DFT results

Calculations on Sc₂Ru₃RhAl₄ (P4mm) with r2SCAN yield a bulk modulus of 164 GPa.

With r²SCAN+U, we obtain for Mn2AuInTe2O12 (P-1) a volume of 12.6 Å³/atom.

With r2SCAN, we obtain for the (010) facet of Ho₂Ni₂Pb (Cmmm) (spin polarisation off) a surface energy of 1.11 J/m2.

With r2SCAN, we obtain for ThCo₃ (Pnma) a mean surface energy of the equilibrium shape of 1.48 J/m², a share of the equilibrium shape on its main form of face of 36 %, a flatness of the equilibrium shape of 1.03, an elongation of the equilibrium shape of 1.32, a sphericity of the equilibrium shape of 0.94 and a formation energy of a 5 nm particle of 0.188 eV per atom.